Calculated properties

Crystal; System; Theory; Remark; Result
low-cristobalite SiO₂(101) carrying 4.9 single (Q³) SiOH groups per 100 Å²; "reaction Al-O-H* + GaMe3 → Al-O-GaMe2* + CH4 (next cycle's ligand exchange; following O-H* + AlMe3 → O-AlMe2* + CH4 and then O-AlMe2* + H2O → O-AlMe(OH)* + CH4 and then O-AlMe(OH)* + H2O → O-Al(OH)2* + CH4; the grafted Al is bonded to one O and one OH of the surface), computational cell spanning 1.63 nm^2"; transition-state theory on HSE06-D3(BJ)//r2SCAN+rVV10; "r2SCAN+rVV10 missed its lab check on barriers; the reference surface relaxed to a lower form; the starting fragment isn't quite the equation's"; "log10(r/s⁻¹) per free site from the gas at 1 Torr and 400 °C 4.2; log10 surface reaction rate constant (s⁻¹, from the adsorbed state, 100 °C) 7.0; log10 surface reaction rate constant (s⁻¹, from the adsorbed state, 200 °C) 8.4; log10 surface reaction rate constant (s⁻¹, from the adsorbed state, 300 °C) 9.3; log10 surface reaction rate constant (s⁻¹, from the adsorbed state, 400 °C) 10.0"
Si(110) with a monolayer of F (one on each outermost Si atom); etch step Cl2(g) → Cl (on a further Si and its neighbour Si) + Cl (on the site's own Si), with the surface's Si-Si parted (the first reaction of Cl2 near the Si-Si chain bond of (*Si)(*SiF)2SiF), lateral cell size: 1.25 nm²; transition-state theory on HSE06-D3(BJ)//r2SCAN+rVV10; "r2SCAN+rVV10 missed its lab check on barriers; a higher saddle may lie on the way; another bond may react more easily"; "log10(r/s⁻¹) for barrier crossing per vacant site from the gas at 1 Torr and 25 °C -12.4; log10(r/s⁻¹) for barrier crossing per vacant site from the gas at 1 Torr and 250 °C -6.2; log10(r/s⁻¹) for barrier crossing per vacant site from the gas at 1 Torr and 600 °C -2.7; log10 of the elementary-step rate constant in s⁻¹ from the adsorbed state at T = 25 °C -5.9; log10 of the elementary-step rate constant in s⁻¹ from the adsorbed state at T = 250 °C 1.6"
Ge(110) with a monolayer of F (one on each outermost Ge atom); etch step (*Ge)(*GeF)2GeF + HCl(g) → (*Ge)(*GeF)GeClF + *GeHF (HCl breaking the Ge-Ge chain bond), lateral cell size: 1.36 nm²; transition-state theory on HSE06-D3(BJ)//r2SCAN+rVV10 with a ωB97M-V cluster correction; r2SCAN+rVV10 missed its lab check on barriers; "log10(r/s⁻¹) for barrier crossing per vacant site from the gas at 1 Torr and 25 °C -28.5; log10(r/s⁻¹) for barrier crossing per vacant site from the gas at 1 Torr and 250 °C -15.1; log10(r/s⁻¹) for barrier crossing per vacant site from the gas at 1 Torr and 600 °C -7.8; log10 of the elementary-step rate constant in s⁻¹ from the adsorbed state at T = 25 °C -23.2; log10 of the elementary-step rate constant in s⁻¹ from the adsorbed state at T = 250 °C -8.1; log10 of the elementary-step rate constant in s⁻¹ from the adsorbed state at T = 600 °C 0.0"
β-Si₃N₄(0001) surface with 6.0 NH₂/nm² and 6.0 NH/nm²; "reaction N-SiMe(NMe2)2* + NH3 → N-SiMe(NH2)(NMe2)* + HNMe2 (co-reactant's ligand exchange; following N-H* + SiMe(NMe2)3 → N-SiMe(NMe2)2* + HNMe2; the grafted Si is bonded to one NH of the surface), computational cell spanning 1.50 nm^2"; transition-state theory on HSE06-D3(BJ)//r2SCAN+rVV10 with a ωB97M-V cluster correction; r2SCAN+rVV10 missed its lab check on barriers; "log10(r/s⁻¹) per free site from the gas at 1 Torr and 100 °C -17.4; log10(r/s⁻¹) per free site from the gas at 1 Torr and 200 °C -13.4; log10(r/s⁻¹) per free site from the gas at 1 Torr and 300 °C -10.8; log10(r/s⁻¹) per free site from the gas at 1 Torr and 400 °C -8.9; log10 surface reaction rate constant (s⁻¹, from the adsorbed state, 100 °C) -12.3; log10 surface reaction rate constant (s⁻¹, from the adsorbed state, 200 °C) -7.4"